Simulation summary

We ran DFT (r2SCAN) on transgranular (lattice) diffusion of Ge in fcc Au (remark: this method missed its lab check) and found that its migration energy of the Ge–vacancy pair on Au sites is 0.35 eV.